Simulation summary

When NaCu₄S₄ (#164) (geometry optimized at the r²SCAN level) is calculated with r2SCAN, the Fermi velocity averaged over the Fermi surface is 4.66 ×10⁵ m/s. When a lone Mo adatom on the Pt-alloyed Cu(111) surface, with Pt in 25% of top-layer sites is calculated with transition-state theory on r2SCAN+rVV10 (remark: not checked against measurements; the added element's arrangement is assumed), the hop frequency per pathway in the easiest direction at 25 °C is 2e+09 s⁻¹, the hop frequency per pathway in the easiest direction at 100 °C is 7.8e+09 s⁻¹ and the hop frequency per pathway in the easiest direction at 250 °C is 3.6e+10 s⁻¹. We ran r2SCAN+rVV10 on monoclinic P21/c Hf₀.₅Zr₀.₅O₂ with 3.12% cation-site Cd doping and 1.56% of O sites vacant for charge compensation (fully relaxed Zr₁₆Hf₁₅CdO₆₃ supercell, one special quasi-random structure) and found that its average Bader charge of Cd is 1.33 e, its average Bader charge of Hf is 2.72 e, its average Bader charge of Zr is 2.68 e and its average Bader charge of O is -1.35 e. We ran r2SCAN on wurtzite AlN co-doped with 25% Mg and 25% Hf on the cation sublattice, with the dopants restricted to every other basal plane (relaxed lattice, Al₂₄Mg₁₂Hf₁₂N₄₈ simulation cell, single ferroelectric domain) (remark: not checked against measurements) and found that its stiffness matrix element C11 is 275 GPa, its stiffness matrix element C12 is 117 GPa, its stiffness matrix element C13 is 117 GPa, its stiffness matrix element C33 is 201 GPa and its stiffness matrix element C44 is 78 GPa. When the ligand redistribution Rh(CH₂CHCH₂)(CO)₂(g) + AlCl₃(g) → RhCl(CO)₂(g) + Al(CH₂CHCH₂)Cl₂(g) is calculated with transition-state theory with Eckart tunneling on PBE0-D3(BJ)//ωB97X-D3(BJ) (remark: not checked against measurements; in ωB97M-V at 300 °C it's limited by the products' separation, so only an upper bound; overstated, as the saddle lies below the reactants), the log10(k_∞/cm³ molecule⁻¹ s⁻¹) at 100 °C is -30.1, the log10(k_∞/cm³ molecule⁻¹ s⁻¹) at 200 °C is -25.4, the log10(k_∞/cm³ molecule⁻¹ s⁻¹) at 300 °C is -22.3 and the log10(k_∞/cm³ molecule⁻¹ s⁻¹) at 400 °C is -20.1. When H2O adsorbed on zinc-blende ZnS(110), with one H2S for each top Zn, a third of them split into SH and H (molecularly adsorbed at 0.82 per nm²) is calculated with r2SCAN+rVV10 (remark: the surface is metastable, as it has a lower form), the Bader net charge on the adsorbed molecule or its fragments is -0.03 e and the shift in the local vacuum level above the surface upon adsorption is 0.10 eV. When one Xe atom in borophosphosilicate glass with three B and two P to 14 Si (modelled as Si28B6P4O75) is calculated with r2SCAN on r2SCAN+rVV10 geometries (remark: not checked against measurements; the glass is a bond-switching model), the solution energy at the most stable site (relative to the free gas, negative if bound, median of 5 cells) is 0.24 eV. When a pair made of Sn substituting for Si and B substituting for Si in α-quartz SiO₂ (#154) (charge 0, spin 1/2, about C1 symmetry, nucleus: Si with 4 O at 1.60 to 1.65 Å, 3.11 Å from the atom with the most spin) is calculated with PBEsol on HSE06 geometries, the local spin population from Voronoi analysis is 0.000 electrons. When Ir(CH₂CHCH)(CO)₃(ads) → Ir(CO)₃(ads) + CH₂CHCH(ads) on Ir(111) is calculated with harmonic transition-state theory on rev-vdW-DF2 (remark: this method missed its lab check on barriers), the log10(k_1/s⁻¹), forward step, T = 200 °C is 13.0, the log10(k_1/s⁻¹), forward step, T = 300 °C is 13.1, the log10(k_1/s⁻¹), forward step, T = 400 °C is 13.1 and the log₁₀(k_−1/s⁻¹), reverse step, per site with θ = 1 for each reacting adsorbate, T = 300 °C is 7.3. When a pair made of an interstitial Li atom and a single vacancy in diamond cubic Si (charge +1, spin 1, about Cs symmetry, nucleus: Si with 4 Si at 2.35 to 2.36 Å, 3.66 Å from the atom with the most spin, mean of 2 alike) is calculated with HSE06 (remark: the isotropic part lacks core polarization), the ²⁹Si principal hyperfine coupling constant (smallest in magnitude) is -6.49 MHz, the ²⁹Si hyperfine parameter A_2 (principal values ordered by magnitude) is -6.78 MHz and the largest-magnitude principal value of the ²⁹Si hyperfine tensor is -14.0 MHz. When Al(CH₃CH(CH₂)CH₃)3Cl* + Ir(CO)₃* → Al(CH₃CH(CH₂)CH₃)2Cl* + Ir(CH₃CH(CH₂)CH₃)(CO)₃* on the Al/Ir-terminated IrAl(110) surface is calculated with harmonic transition-state theory on RPBE//rev-vdW-DF2 (remark: a bond is so stretched that an adsorbate may be little more than its pieces; the barrier may be far too high, as the path may not begin at the reactant's lowest pose; the path may not begin at the reactant's pose), the common logarithm of the rate constant of the forward reaction in s⁻¹ per site, at 200 °C and unit coverages is -3.8, the common logarithm of the rate constant of the forward reaction in s⁻¹ per site, at 300 °C and unit coverages is -1.1 and the common logarithm of the rate constant of the forward reaction in s⁻¹ per site, at 400 °C and unit coverages is 0.8. We ran r2SCAN on an O atom (bonded to 3 In; 3.32 Å from the defect) at an O vacancy holding two H (charge 0; as two H on metals; the missing O was bonded to 3 In and 1 Zn; nearest metals In at 2.0 Å, In at 2.5 Å, Zn at 2.5 Å, In at 2.7 Å and In at 2.8 Å) in amorphous mixed oxide of indium, gallium and zinc in the atomic proportions 5:1:3 (remark: such values missed their lab check; a learned potential made the glass; includes a lasting rearrangement of the glass) and found that its C_Q(¹⁷O) is 6.03 MHz and its EFG asymmetry parameter η is 0.40. When Br in place of one Si atom in the top plane of the Si-terminated CoSi2(111) surface (Br relaxes off the site) is calculated with rev-vdW-DF2, the Br height above the topmost atoms of the clean surface is 0.81 Å, the distance of Br from the ideal lattice position is 0.81 Å, the shortest Br–Co distance is 2.57 Å, the Bader charge of the bromine atom is -0.35 e and the greatest distance moved by a host atom is 0.09 Å. We ran PBEsol on Mn hopping between interstitial positions in beta-Ga₂O₃ (path: the lowest for long-range travel along one line, charge +3) (remark: a rival form or path lies close; the supercell may bias an open shell's anisotropy; not checked against measurements) and found that its lowest principal value of the elastic dipole difference, saddle point minus orientation-averaged ground state (positive = expansive) is -4.1 eV, its intermediate principal component of the activation elastic dipole, saddle point minus orientation-averaged ground state (positive if it expands the crystal) is -2.1 eV and its max. principal value of the migration dipole tensor, transition state minus orientational average of the ground state (> 0 for expansion) is 2.6 eV. We ran LAK on r2SCAN geometries on a Zn atom (bonded to 5 O; to 4 O without the defect; 2.90 Å from the defect) at interstitial H (charge +1; as a hydroxyl; nearest metals Zn at 2.3 Å, Ga at 2.4 Å, Zn at 2.8 Å, Zn at 2.9 Å and Zn at 3.1 Å) in amorphous InGaZnO4 of low density (5.53 g/cm³) (remark: such values missed their lab check; a learned potential made the glass) and found that its C_Q(⁶⁷Zn) is 20.3 MHz. We ran r2SCAN + T-matrix and Boltzmann transport on P substituting for N in β-Si₃N₄ (6h position of the nitrogen sublattice, uncharged, phosphorus off the lattice site after relaxation, 1×10^20 defects per cm³) (remark: this method missed its lab check; this method makes the pure crystal's conductivity far too high) and found that its mode-averaged phonon-defect scattering rate at ν = 2 THz is 0.40 ns⁻¹, its mode-averaged phonon-defect scattering rate at ν = 3 THz is 6.3 ns⁻¹, its mode-averaged phonon-defect scattering rate at ν = 4 THz is 26 ns⁻¹, its mode-averaged phonon-defect scattering rate at ν = 6 THz is 110 ns⁻¹, its mode-averaged phonon-defect scattering rate at ν = 8 THz is 110 ns⁻¹ and its mode-averaged phonon-defect scattering rate at ν = 12 THz is 95 ns⁻¹.